First-principles data

- Ba3Fe2PtO9 (P63mc): r2SCAN+U (remark: without LO-TO splitting) highest zone-center phonon frequency 684 cm-1
- alpha-germanium monotelluride (R3m), T = 300 K: r2SCAN+rVV10 cubic forces at classical thermal displacements percent of harmonic 22, four phonon percent of heat carrying phonons scattering 15, tunnelling percent of conductivity 2
- monoclinic IrSrBa2O6 (C2/m), T = 300 K: DFT (r2SCAN) cubic forces at classical thermal displacements percent of harmonic 16, four phonon percent of heat carrying phonons scattering 25, tunnelling percent of conductivity 24
- orthorhombic SrBaSiO4 (P2_12_12_1): DFT (r2SCAN) refractive indices for light polarised (along a) 1.788, refractive indices for light polarised (along b) 1.818, refractive indices for light polarised (along c) 1.793
- tetragonal BiInPd2Zr2 (I-42d), T = 300 K: DFT (r2SCAN) lattice thermal conductivity (a) 7.7 W/(m K), lattice thermal conductivity (b) 7.7 W/(m K), lattice thermal conductivity (c) 7.4 W/(m K)
- hexagonal In2Zn2O5 (P6_3/mmc): DFT (r2SCAN) powder d 0.00 pm/V, largest d with pump and harmonic polarised alike 0.00 pm/V
- Ca4SiN4 (P21/c): hybrid DFT (HSE06) electronic permittivity 4.86, refractive index 2.21, birefringence 0.058, reflectance below the gap 0.141, electronic polarisability 18.0 Å³ per formula unit
- BaZr2O5 (C2/m): DFT (r2SCAN) energy above hull 88 meV/atom, cohesive energy 7.02 eV/atom, density 5.44 g/cm³
- orthorhombic In2GeS4 (Pnma), T = 300 K: DFT (r2SCAN) frequency below which heat is carried in 100 nm grains (50%) 51 cm-1, frequency below which heat is carried in 100 nm grains (90%) 107 cm-1
- ThRh (Cmcm): PBEsol+SOC plasma energy 5.0 eV, root mean square Fermi speed 0.59 ×10⁶ m/s, states of both spins at Fermi level 0.62 per eV per atom, electron phonon coupling lambda 0.36, transport electron phonon coupling 0.34, phonon energy below which half of the transport coupling lies 9.8 meV
- Au3SbS3 (R3c), electrons: HSE06+SOC Seebeck coefficient at 600 K (doping 1e+18 per cm³) -620 μV/K, Seebeck coefficient at 600 K (doping 1e+19 per cm³) -423 μV/K, Seebeck coefficient at 600 K (doping 1e+20 per cm³) -230 μV/K, Seebeck coefficient at 600 K (doping 1e+21 per cm³) -73 μV/K
- rock-salt strontium monotelluride (Fm-3m), T = 600 K: r2SCAN+rVV10 median free path (heat carriers) 15 nm, median speed (heat carriers) 1.9 km/s, median lifetime (heat carriers) 7.1 ps